{"formula": "Ti4Ga2CO", "sg": "P-3m1", "xc": "r²SCAN", "⟨q_Bader⟩(Ti) [e]": 1.39, "⟨q_Bader⟩(Ga) [e]": -1.00, "⟨q_Bader⟩(C) [e]": -2.06, "⟨q_Bader⟩(O) [e]": -1.52}
{"formula": "CuFeCrO4", "sg": "P4_122", "xc": "HSE06", "calculated VBM–CBM gap [eV]": 2.24}
{"formula": "La12Ni5Sn", "sg": "Immm", "case": "tin-119 Mössbauer spectra", "xc": "r²SCAN", "tin isomer shift referenced to SnO2 or CaSnO3 [mm/s]": 1.83, "Sn quadrupole splitting [mm/s]": 0.37, "electric field gradient (EFG) Vzz at tin nuclei [×10²¹ V/m²]": -4.21, "EFG asymmetry parameter η at the Sn site": 0.65}
{"formula": "YTa3O9", "sg": "Pnma", "xc": "r2SCAN with spin–orbit coupling", "VB spin splitting [meV]": 0.00, "valence-band spin-splitting constant [eV Å]": 0.00, "conduction-band spin splitting [meV]": 0.00, "coefficient α of the linear-in-k spin splitting in the conduction band [eV Å]": 0.00}
{"formula": "Ca8SnBi5", "sg": "I-4", "xc": "r2SCAN+rVV10", "Ca–Bi nearest-neighbor distance [Å]": 3.20, "Ca–Sn nearest-neighbor distance [Å]": 3.31}
{"formula": "AgSnBr3", "sg": "P2_1/m", "xc": "r2SCAN+rVV10", "mean Ag Bader volume [Å3]": 20.1, "mean Sn Bader volume [Å3]": 24.8, "mean Br Bader volume [Å3]": 32.9}
{"formula": "Ti2CoNiIr2Al2", "sg": "P-4m2", "xc": "r²SCAN", "⟨q_Bader⟩(Ti) [e]": 1.51, "⟨q_Bader⟩(Co) [e]": -0.60, "⟨q_Bader⟩(Ni) [e]": -0.70, "⟨q_Bader⟩(Ir) [e]": -2.83, "⟨q_Bader⟩(Al) [e]": 1.97}
{"formula": "TiNi2Cu2", "sg": "Immm", "xc": "r²SCAN", "density [g/cc]": 8.14}